Zn₂STe [P3m1, #156], neutral Te vacancy (site 2 of 4), 48-atom simulation cell by PBE0-1/3 => calculated widest gap in the density of states around EF 2.192 eV, calculated HOMO-LUMO energy gap ΔEHL 2.192 eV [experiment: undoped ZnS0.5Te0.5 (alloy): band gap = 2.36 eV]
Au₄In₄Te₇Se [Cm, #8] by DFT-HSE06 => mean Te–neighbor distance (3 nearest neighbors) 2.758 Å, mean Se–neighbor distance (3 nearest neighbors) 2.596 Å
Ca2PdAl3 [P63/mmc], Sr substituting for Ca, 1 in 12 by OFR2 (remark: doubtful: it includes the strain energy of another functional's geometry) => substitution energy 0.5 eV
MoZnInF₆ [P312, #149], (112̄0) slab, 11.0 Å thick film by N12 => total magnetic moment per atom 0.3 μB per atom
SrMnGa₂Ge [P2/m, #10] by DFT-r2SCAN => length of lattice vector a 4.701 Å, unit cell dimension b 4.726 Å, unit-cell edge length c 4.725 Å
Ti₆MoCu [I4/mmm, #139], neutral Mo vacancy, 32-atom simulation cell by optPBE-vdW => DOS near EF (about ±0.4 eV) 1.355 states/eV per atom
Sc3AuGa2 [P4/mmm] by DFT-r2SCAN (remark: doubtful) => DOS near EF (about ±0.2 eV) 0.707 states/eV per atom
WAl₄ [Cm, #8], substitutional Sb impurity at the W site (11-fold site), sublattice concentration 1/6 by DFT (LDA) (remark: doubtful: it includes the strain energy of another functional's geometry) => substitution energy 2.5 eV